DFT results

According to r²SCAN, Ni at the Σ7 (21-30)[0001] symmetric tilt grain boundary in hcp Ru (one solute atom per 0.61 nm²) (remark: only its sign was checked against measurements; the host has moments that may be an artifact) has a ΔW_sep per solute atom (Rice-Wang), solute at the most stable site of either fracture surface, negative for embrittlement of -0.29 eV and a change in ideal work of separation per area, solute in its most stable free-surface site on either side of -0.08 J m-2.